- fluorite-type CoSi2 (Fm-3m), at 4 GPa: r2SCAN unit cell dimension a 5.280 Å, density 5.195 g/cc, average nearest-neighbor distance 2.286 Å, d_min(Co–first shell) 2.286 Å, longest center-to-vertex distance in the Co coordination polyhedron 2.286 Å, change in cell volume -1.900 %; vs measured: CoSi2 (cubic, Fm-3m) at ambient pressure: density 4.954 g/cm³; CoSi2 (fluorite, Fm-3m) at ambient pressure: a = 5.365 Å (298 K)
- In2VPO8 (Amm2): r2SCAN unit cell dimension a 6.745 Å, cell parameter along the b axis 5.546 Å, cell length c 8.246 Å, density 4.732 g/cc, average nearest-neighbor distance 1.700 Å, d_min(In–first shell) 2.096 Å
- monoclinic MnCoNi₆ (C2/m), ε_biax = -0.5% in the (001) plane: PBE unit cell dimension a 7.884 Å, cell parameter along the b axis 3.533 Å, cell length c 7.127 Å, density 8.714 g/cc, average nearest-neighbor distance 2.482 Å, d_min(Co–first shell) 2.485 Å
- trigonal CSi₃ (P3m1), [0001] axis strained uniaxially by -2.4%: PBEsol unit cell dimension a 3.390 Å, cell length c 5.782 Å, density 2.778 g/cc, average nearest-neighbor distance 2.010 Å, d_min(Si–first shell) 1.896 Å, longest center-to-vertex distance in the Si coordination polyhedron 2.316 Å